Computed values

1. trigonal CHfNNb(112̄0) [P3m1, no. 156], 6.2-Å-thick slab: GGA-PBEsol γ_surf 3.3 J m⁻²
2. MnNiSeTe [P3m1]: PET-OMat-S (machine-learned potential) enthalpy of formation -0.2 eV per atom
3. hübnerite (manganese tungstate), (001) slab, 7.5-Å-thick slab: PW91 VBM depth below vacuum 5.2 eV
4. MoSSe₃W, 2D sheet: optB86b-vdW (remark: doubtful) VBM depth below vacuum 5.4 eV
5. Nb2CN [R-3m]: SevenNet-0 (machine-learned potential) mean atomic volume 11 Å3/atom
6. calcite-type gallium borate [R3̄c, no. 167], neutral gallium vacancy (VGa), cell size N_atoms = 40: HSE calculated widest DOS gap near the Fermi level EF 4.751 eV, calculated gap between the highest occupied and lowest unoccupied levels 0.000 eV, net μ_spin per cell 3 μB, largest local spin magnetic moment μ_spin 0.254 μB
7. thortveitite-type cadmium pyroarsenate(110), 10.9-Å-thick slab: GGA-PBEsol mean nearest-neighbour distance 1.809 Å, extent of the slab's atomic coordinates along the surface normal 10.03 Å, minimum interatomic distance 1.700 Å
8. trigonal As₂Ge₂Te₅ [P3̄m1, no. 164], neutral tellurium vacancy (VTe) (next to 3 As), cell size N_atoms = 36: rVV10 (remark: doubtful: the moment doesn't fit the electron count, so bands are partly filled on this k-mesh) net μ_spin per cell 1.554 μB, largest local spin magnetic moment μ_spin 0.156 μB
9. OS₂Se₃Sn₃, 2D sheet: HSE03 calculated band gap 1.8 eV
10. orthorhombic ordered W₀.₅Mo₀.₅O₃ [Cmcm, no. 63], tungsten-site vanadium, 1 of 4 replaced: GGA-PBEsol unit-cell edge length a 7.502 Å, b-axis lattice constant 7.906 Å, c-axis lattice parameter 7.463 Å, average distance from the dopant site to its 5 nearest neighbors 1.828 Å, ΔV_atom/V_atom -0.783 %
11. tetragonal aluminum niobate [I4̄m2, no. 119], neutral antisite niobium on the aluminum sublattice (NbAl), 30-atom supercell, referenced to the pure elements: r²SCAN E_form 1.6 eV
12. cubic MgTi(110) [Pm3̄m, no. 221], 14.1-Å-thick slab: GGA-PBEsol mean nearest-neighbour distance 2.765 Å, extent of the slab's atomic coordinates along the surface normal 13.83 Å, minimum interatomic distance 2.626 Å
13. monoclinic Al₅As₄GaP₂(010) [Cm, no. 8], 18.0-Å-thick slab: MACE-MPA-0+D3(BJ) (machine-learned potential) γ_surf 1.0 J m⁻²
14. monoclinic AlGaInN₃ [Cm, no. 8]: PET-OMat-S (machine-learned potential) bulk elastic modulus 156 GPa
15. LaGe2TaO8 [I-4m2]: GGA-PBE mean atomic volume 13 Å3/atom
16. In2MnFeO6 [P-6m2]: SCAN (remark: not the ground state) electronic density of states near the Fermi level (within about 0.4 eV) 0.087 states/eV per atom, spin polarization around the Fermi energy -27.68 %, largest local spin magnetic moment μ_spin 4.093 μB
17. ferroelectric LiTaO3 [R3c], W substituting for Ta, 1 in 8: GGA-PBE (remark: doubtful: it includes the strain energy of another functional's geometry) ΔE_sub 3.5 eV
18. L12 MnPt₃(111), 11.2-Å-thick slab: r2SCAN+rVV10 (remark: doubtful: it includes the strain energy of another functional's geometry) γ_surf 2.1 J m⁻²
19. InScO3 [C2/m], (001) surface, 13.3 Å film: GGA-PBE calculated smallest direct gap 2.620 eV
20. monoclinic ordered Ge₂.₅Si₀.₅N₄ [Pm, no. 6], neutral germanium vacancy (VGe) (site 4 of 5), cell size N_atoms = 28: GGA-PBEsol (remark: doubtful) largest local spin magnetic moment μ_spin 0.761 μB
21. monoclinic ordered Hf₀.₅Zr₀.₅O₂(001) [P2₁, no. 4], 15.6-Å-thick slab: SevenNet-l3i5 (machine-learned potential) γ_surf 1.9 J m⁻²
22. orthorhombic ordered CdS₀.₅Te₀.₅ [Pmn2₁, no. 31]: WC mean atomic volume 29 Å3/atom
23. orthorhombic Mo₂Si₆W(010) [Immm, no. 71], 7.8-Å-thick slab: GGA-PBEsol electronic density of states near the Fermi level (within about 0.2 eV) 0.525 states/eV per atom
24. cubic ordered Sn₀.₃₇₅Si₀.₁₂₅Ge₀.₅ [P4̄3m, no. 215], tin-site aluminum (AlSn), 1 of 12 replaced: LDA (remark: doubtful) electronic density of states near the Fermi level (within about 0.4 eV) 0.129 states/eV per atom